Computed values

According to PBEsol, Y3Zn2Si (space group No. 123) (lattice parameters set to Y3Zn2Ga values) has a DOS near E_F (about ±0.2 eV) of 0.680 states/eV per atom.